First-principles data

Task: estimate the DFT-PBEsol result for monoclinic HfO₂ in No. 14.
Answer: energy difference ΔE with respect to the fluorite structure -69.46 meV per atom